Simulation summary

Within DFT (r2SCAN), KVO2(IO3)2·H2O [P2_12_12_1] is found to have an electron effective mass m_e* along the a direction of 8.0 m_0. PdNa2Se2 [Immm] was studied in DFT (r2SCAN), where its electron effective mass along [010] equals 0.24 m_0, its electron effective mass m_e* along the a direction equals 0.25 m_0 and its electron mass parallel to the c-axis equals 30 m_0. WZn2AgO6 [P2_1/c] was studied in DFT (r2SCAN), where its electron effective mass m_e* along the a direction equals 0.61 m_0, its electron effective mass along [010] equals 3.1 m_0 and its effective mass of electrons along the ab-plane normal equals 13 m_0. Within DFT (r2SCAN), Cu6La2Ba4O13 [Fmmm] is found to have an electron effective mass m_e* along the a direction of 0.57 m_0, an electron effective mass along [010] of 0.71 m_0 and an electron mass parallel to the c-axis of 6.8 m_0. Within r2SCAN+U, Sr5Ca3Mn5Ti3O24 [P1] is found to have an effective mass of electrons in the plane perpendicular to that direction of 0.32 m_0. NH4Gd(C2O4)2·H2O [P2/c] was studied in r2SCAN+rVV10, where its electron mass in a direction 9° away from the perpendicular to the b–c plane equals 1.8 m_0, its electron effective mass along a direction 9° from [001] equals 2.9 m_0 and its electron effective mass along [010] equals 6.5 m_0. NpCuBa2S5 [Cmc2_1] was studied in r2SCAN+rVV10, where its electron effective mass m_e* along the a direction equals 2.4 m_0 and its electron mass parallel to the c-axis equals 19 m_0. ZrBr2 [R3m] was studied in r2SCAN+rVV10, where its m_n* parallel to the (001) plane equals 0.71 m_0 and its electron mass parallel to the c-axis equals 0.65 m_0. Within r2SCAN+rVV10, C16H8In2O10 [I4_122] is found to have a m_n* parallel to the (001) plane of 44 m_0 and an electron mass parallel to the c-axis of 18 m_0. Within r2SCAN+rVV10, Ni3Cs2S4 [P6_3/mmc] is found to have a m_n* parallel to the (001) plane of 1.1 m_0 and an electron mass parallel to the c-axis of 2.1 m_0. Within r2SCAN+rVV10, HgAs [R-3m] is found to have a m_n* parallel to the (001) plane of 0.14 m_0 and an electron mass parallel to the c-axis of 0.24 m_0. Within DFT (r2SCAN), SnB4O7 [Pmn2_1] is found to have an electron effective mass m_e* along the a direction of 0.65 m_0, an electron mass parallel to the c-axis of 0.67 m_0 and an electron effective mass along [010] of 0.74 m_0. delafossite AgCoO2 [R-3m] was studied in r2SCAN+U, where its m_n* parallel to the (001) plane equals 0.72 m_0 and its electron mass parallel to the c-axis equals 0.64 m_0. Within DFT (r2SCAN), Y2C3N6 [R-3c] is found to have a m_n* parallel to the (001) plane of 2.5 m_0 and an electron mass parallel to the c-axis of 1.0 m_0. NbCsS6 [Cc] was studied in r2SCAN+rVV10, where its effective mass m_n* for electrons 2° away from [101] equals 2.5 m_0, its effective mass m_n* for electrons 11° away from [10−1] equals 4.2 m_0 and its electron effective mass along [010] equals 6.2 m_0. Within DFT (r2SCAN), AlScBa2O5 [Cm] is found to have a conduction-band effective mass at 3° from the a axis of 0.66 m_0, an electron effective mass along [010] of 0.79 m_0 and an electron m* at 3° relative to the a–b plane normal of 1.0 m_0.